Crystal & Space group & System & Method & Result \\
\hline
Ge1 Pd5 & C2/m, no. 12 & $\mathrm{Ag_{Pd}}$ (next to 2 Ge and 9 Pd), site fraction 1/30 & DFT-r2SCAN & substitution energy 0.4 eV \\
Cd3Zn4S7 & Cm & - & DD-RSH-CAM & calculated largest spacing between adjacent energy levels near the Fermi level 3.026 eV; calculated ε(lowest unoccupied) − ε(highest occupied) 3.026 eV \\